DFT results

4H-SiC, defect pair of an aluminum atom occupying a silicon lattice site and a missing carbon atom, 4H polytype, charge -1, Cs symmetry by r²SCAN (remark: the ground state's spin is unsure) => average distance between the defect Al atom and 3 neighboring C atoms 1.995 Å, total spin magnetic moment 0 μB